Calculated properties

Q: What does a mean-field microkinetic model on rev-vdW-DF2 (worse than guessing on published processes) give for thermal ALD of Ni on Ni(111) from Ni(tmeda)Cl2, then NH3, then H2 (doses: 10 Pa for 2 s then 100 Pa for 10 s then 100 Pa for 10 s, with 5 s purges, tmeda: tetramethylethylenediamine) (remark: this model missed its lab check; the model has no sink for the precursor's carbon, so any that stays limits growth; no sign that the precursor is stable; the film may be impure)?
A: The upper temperature limit of the ALD window (scanned from 50 to 400 °C) is 400 °C.